Calculated properties

LaAuAl (P-6m2) by optB88-vdW (remark: without LO-TO splitting) => ω<sub>max</sub>(Γ) 259 cm⁻¹